a Ta vacancy in a stack of monoclinic HfO2(001) between TaN(001) electrodes (in the electrode's outer plane at interface 1, at a site bonded to 4 N + 1 O, 7.5×10¹³ per cm²) was studied in r²SCAN (remark: one site in one model; includes another atom's leaving its site; another form of the defect shifts it differently; includes a wider rearrangement of the stack; only its sign was checked against measurements), where its change in electron barrier height, ΔΦ_B,n (positive = higher EWF) equals -0.15 eV.
interstitial O in a stack of amorphous ZrO2 between TiN(001) electrodes (1.9 Å from the electrode's outer plane at interface 1, 8.6×10¹³ per cm²) was studied in HSE (remark: one site in one model; includes another atom's leaving its site; includes a wider rearrangement of the stack; the oxide holds a little charge at the Fermi level; only its sign was checked against measurements), where its change in electron barrier height, ΔΦ_B,n (positive = higher EWF) equals 0.08 eV.
Within r²SCAN, Ti3AlC(001)/m-HfO2(001)/Ti3AlC(001) stack with an interstitial O (2.1 Å from the electrode's outer plane at interface 2, 7.5×10¹³ per cm²) (remark: one site in one model; includes a wider rearrangement of the stack; only its sign was checked against measurements) is found to have a change in electron barrier height, ΔΦ_B,n (positive = higher EWF) of 0.07 eV.
H substituting for O in an orthorhombic Hf0.5Zr0.5O2 stack between TiN(111) electrodes with 5.6 nm⁻² excess O (1.2 Å from the electrode's outer plane at interface 2, at a site bonded to 3 Ti + 1 Zr, 6.3×10¹³ per cm²) was studied in HSE (remark: one site in one model; another form of the defect shifts it differently; run without spin; only its sign was checked against measurements), where its change in electron barrier height, ΔΦ_B,n (positive = higher EWF) equals -0.03 eV.
Within GGA-PBEsol, N_i in a supercell of m-HfO2(010) between TiN(001) electrode slabs (2.1 Å from the electrode's outer plane at interface 1, 9.4×10¹³ per cm²) (remark: one site in one model; the defect moves or rebonds away from this site; includes a wider rearrangement of the stack; only its sign was checked against measurements) is found to have a change in electron barrier height, ΔΦ_B,n (positive = higher EWF) of 0.47 eV.
Si on Hf's site in a stack of monoclinic HfO2(010) between W(110) electrodes (2.8 Å from the electrode's outer plane at interface 1, at a site bonded to 5 O, 9.4×10¹³ per cm²) was studied in GGA-PBEsol (remark: one site in one model; includes another atom's leaving its site; only its sign was checked against measurements), where its change in electron barrier height, ΔΦ_B,n (positive = higher EWF) equals -0.03 eV.
Within HSE, Al on Mo's site in a stack of amorphous SiO2 between Mo(110) electrodes with 1.8 more O per nm² (in the electrode's outer plane at interface 1, at a site bonded to 6 Mo + 2 O, 8.9×10¹³ per cm²) (remark: one site in one model; includes a wider rearrangement of the stack; only its sign was checked against measurements) is found to have a change in electron barrier height, ΔΦ_B,n (positive = higher EWF) of 0.00 eV.
Within GGA-PBEsol, F_O in the Pt(111)/m-HfO2(010)/Pt(111) stack (2.4 Å from the electrode's outer plane at interface 1, at a site bonded to 2 Hf + 1 Pt, 9.4×10¹³ per cm²) (remark: one site in one model; only its sign was checked against measurements) is found to have a change in electron barrier height, ΔΦ_B,n (positive = higher EWF) of -0.12 eV.
Al replacing Ta in the TaC(001)/m-HfO2(001)/TaC(001) MIM stack (in the electrode's outer plane at interface 1, at a site bonded to 5 C + 1 O, 7.5×10¹³ per cm²) was studied in LAK (remark: one site in one model; includes another atom's leaving its site; another form of the defect shifts it differently; only its sign was checked against measurements), where its change in electron barrier height, ΔΦ_B,n (positive = higher EWF) equals 0.24 eV.
W on Si's site in a stack of amorphous SiO2 between W(110) electrodes with 1.8 more O per nm² (2.2 Å from the electrode's outer plane at interface 1, at a site bonded to 4 O, 8.8×10¹³ per cm²) was studied in HSE (remark: one site in one model; the defect moves or rebonds away from this site; includes another atom's leaving its site; includes a wider rearrangement of the stack; another form of the defect shifts it differently; only its sign was checked against measurements), where its change in electron barrier height, ΔΦ_B,n (positive = higher EWF) equals 0.32 eV.
H on O's site in a stack of amorphous Al2O3 between Ru(0001) electrodes (1.1 Å from the electrode's outer plane at interface 1, at a site bonded to 2 Al + 1 Ru, 10.5×10¹³ per cm²) was studied in GGA-PBEsol (remark: one site in one model; the defect moves or rebonds away from this site; only its sign was checked against measurements), where its change in electron barrier height, ΔΦ_B,n (positive = higher EWF) equals -0.47 eV.
Within r²SCAN, O on N's site in a stack of amorphous SiO2 between TaN(001) electrodes with 4.0 more O per nm² (in the electrode's outer plane at interface 1, at a site bonded to 5 Ta, 8.0×10¹³ per cm²) (remark: one site in one model; only its sign was checked against measurements) is found to have a change in electron barrier height, ΔΦ_B,n (positive = higher EWF) of -0.04 eV.
O on N's site in a stack of amorphous SiO2 between TiN(001) electrodes with 1.7 more O per nm² (in the electrode's outer plane at interface 1, at a site bonded to 5 Ti, 8.6×10¹³ per cm²) was studied in r²SCAN (remark: one site in one model; only its sign was checked against measurements), where its change in electron barrier height, ΔΦ_B,n (positive = higher EWF) equals -0.03 eV.
Within r²SCAN, interstitial H in the stack Ru(0001)/amorphous SiO2/Ru(0001), with 1.1 additional O/nm² (3.2 Å inside the electrode from interface 2, 10.5×10¹³ per cm²) (remark: one site in one model; only its sign was checked against measurements) is found to have a change in electron barrier height, ΔΦ_B,n (positive = higher EWF) of -0.01 eV.
Within r²SCAN, a W vacancy in a stack of orthorhombic Hf0.5Zr0.5O2 between W(001) electrodes (in the electrode's outer plane at interface 1, at a site bonded to 2 Hf + 8 W, 7.5×10¹³ per cm²) (remark: one site in one model; the defect moves or rebonds away from this site; only its sign was checked against measurements) is found to have a change in electron barrier height, ΔΦ_B,n (positive = higher EWF) of 0.27 eV.
an O vacancy in a stack of amorphous SiO2 between Pt(111) electrodes (1.7 Å from the electrode's outer plane at interface 2, at a site bonded to 2 Pt + 1 Si, 9.9×10¹³ per cm²) was studied in LAK (remark: one site in one model; includes a wider rearrangement of the stack; another form of the defect shifts it differently; run without spin; only its sign was checked against measurements), where its change in electron barrier height, ΔΦ_B,n (positive = higher EWF) equals -0.20 eV.